Computed values

We ran revTPSS on Al1 Ta3 in Cmcm and found that its average volume per atom is 17.0 Å³ per atom.